{"formula": "HgInGaTe4", "sg": "I-4", "case": "under biaxial strain of +0.75% in the (001) plane", "xc": "PBE", "volume [Å³/atom]": 36}
{"formula": "AgGaOTe", "sg": "R3m", "case": "on the lattice of AgGaOSe", "xc": "PBEsol", "density of states within about 0.2 eV of the Fermi level [states/eV per atom]": 0.364}
{"formula": "ZrTi3O8", "sg": "C222", "xc": "PBEsol", "lattice constant a [Å]": 5.405, "lattice constant b [Å]": 9.893, "lattice constant c [Å]": 5.414, "density [g/cm³]": 4.162, "mean distance to the nearest neighbour [Å]": 1.939, "shortest distance from Zr to its first shell of neighbours [Å]": 2.042}
{"formula": "SnSSe", "sg": "P-6m2", "xc": "PBE+D3(BJ)", "energy of formation [eV/atom]": -0.2}
{"formula": "24R-SiC", "case": "under biaxial strain of +1% in the (0001) plane", "xc": "PET-OMat-S (machine-learned potential)", "energy relative to the unstrained cell [meV/atom]": 3.620, "mean in-plane stress, positive in tension [GPa]": 5.421}
{"formula": "TlI", "case": "sheet", "xc": "LDA", "energy of formation [eV/atom]": -0.8}
{"formula": "CdZn3S4", "sg": "P3m1", "xc": "r2SCAN", "remark": "doubtful: it includes the strain energy of another functional's geometry", "energy of formation [eV/atom]": -0.9}
{"formula": "Ni2Sn", "sg": "P6_3/mmc", "xc": "revTPSS", "volume [Å³/atom]": 13}
{"formula": "Li2AuSb", "sg": "F-43m", "case": "+0.8% [111] uniaxial strain", "xc": "MACE-MPA-0 (machine-learned potential)", "energy relative to the unstrained cell [meV/atom]": 0.332, "uniaxial stress, positive in tension [GPa]": 0.730}
{"formula": "spinel LiTi2O4", "sg": "Fd-3m", "case": "under biaxial strain of +0.75% in the (001) plane", "xc": "AM05", "density of states within about 0.4 eV of the Fermi level [states/eV per atom]": 0.333}
{"formula": "NaLiNb2O6", "sg": "R3", "xc": "PBE", "hole mass (harmonic mean over directions) [m_e]": 2.916}
{"formula": "Hf3VC2N2", "sg": "P3m1", "xc": "PET-OMAD-S (machine-learned potential)", "elastic constant C44 [GPa]": 49.45, "Poisson's ratio (Hill average)": 0.306, "longitudinal speed of sound in a polycrystal [km/s]": 5.673, "transverse speed of sound in a polycrystal [km/s]": 2.998, "elastic Debye temperature [K]": 443.9}